Simulation summary

## a-InGaZnO₄ (cooling rate 3 K/ps), Ga atom (bonded to 5 O at 1.92 to 2.01 Å), defect-free, melt-quenched sample 2
r²SCAN with semicore states results
remark: such values missed their lab check; a learned potential made the glass
⁷¹Ga quadrupole coupling constant (C_Q): 32.0 MHz